Calculated properties

When Mg2ZnBN3 (space group P6_3/mmc) (-2.25% biaxial strain in the (0001) plane, other dimensions held) is calculated with DD-PBE0, the calculated band gap is 2.6 eV. When Nb2SnReSe8 (space group Cm) (+0.75% uniaxial strain along [010]) is calculated with LDA, the calculated band gap is 0.0 eV.